Calculated properties

formula, symmetry, theory, result, experimental value
C₁₂H₁₂AuClF₆N₃P, P1̄, r2SCAN+rVV10, "electrons per atom (filled shells, F 2p) 5.6; band centre from the valence band top (filled shells, F 2p) -4.90 eV", -
KZr2(AsO4)3, R-3c, r2SCAN meta-GGA, field gradient Vzz (K) -3.06 ×10²¹ V/m²; field gradient's asymmetry (K) 0.00; quadrupole coupling size (K) 4.46 MHz; highest NQR line (K) 2.23 MHz; field gradient Vzz (Zr) -1.28 ×10²¹ V/m²; field gradient's asymmetry (Zr) 0.00, -
Ca11Ga7, Fm-3m, r2SCAN meta-GGA, nearest neighbours (Ga–Ga) 2.66 Å; nearest neighbours (Ca–Ga) 3.11 Å; nearest neighbours (Ca–Ca) 3.60 Å, -
Ba₄InP₄, P4₂/nmc, r2SCAN+rVV10, absorption of a small sphere in water (400 to 700 nm) 8.7 μm²/μm³; absorption of a small sphere in water (700 to 1350 nm) 4.1 μm²/μm³, -
TlPHS₃, C2/m, r2SCAN meta-GGA, electron density of states mass 0.58 m_e; effective density of conduction states at 300 K 1.1e+19 per cm³; distance to the next conduction band 0.24 eV; hole mass 1.1 m_e; hole density of states mass 2.4 m_e; effective density of valence states at 300 K 9.4e+19 per cm³, -
Ti3CSe3, P21/m, r2SCAN meta-GGA, formation energy -1.23 eV per atom, -
NbMoTe₄, Pm, r2SCAN+rVV10, states at Fermi level with spin-orbit coupling 0.22 per eV per atom, -
CdSe, P4₂/mnm, HSE06 hybrid DFT, computed band gap 1.69 eV, "CdSe (wurtzite, P63mc): band gap 1.73 eV"
Mn₆AlP₄, P6̄m2, r2SCAN meta-GGA, mean Bader basin volume (Mn) 10.4 Å³; mean Bader basin volume (Al) 8.1 Å³; mean Bader basin volume (P) 17.1 Å³, -
Ti₂PdCu₃Al₂, P4̄m2, r2SCAN meta-GGA, colour CIELAB (L*) 70; colour CIELAB (a*) 1; colour CIELAB (b*) 3; colour CIELAB (C*) 3, -
Zn2Al7, P-31m, r2SCAN meta-GGA, formation energy 0.03 eV per atom, -
Pb₃Sn₄S₈, C2/m, r2SCAN+rVV10, "electrons per atom (filled shells, S 3p) 4.6; band centre from the Fermi level (filled shells, S 3p) -3.50 eV", -
LaYNi₂, Pmc2₁, r2SCAN meta-GGA, elastic constant (C44) 19.7 GPa; elastic constant (C55) 17.9 GPa; elastic constant (C66) 29.7 GPa, -
Cs2KInI4, P2/m, r2SCAN + spin-orbit coupling, valence spin splitting 0.00 meV; valence spin splitting coefficient α 0.00 eV Å; conduction spin splitting 0.00 meV; conduction spin splitting coefficient α 0.00 eV Å, -
RbPmTe4, P4/nbm, r2SCAN+rVV10 shifted to the HSE06 gap, refractive index at long wavelengths 2.97; electronic permittivity 8.79; refractive index at 589 nm 4.01; birefringence at long wavelengths 0.818; birefringence at 589 nm 1.884; onset of direct absorption at 1 per μm 1.90 eV, -
CoSn₄Bi, C2/c, r2SCAN meta-GGA, site moments (Co) 0.73 μB, -